First-principles data

## cubic GaAs, Re substitutional on Ga, electrically neutral
DFT (r2SCAN) results
Re off-site displacement Δr: 0.01 Å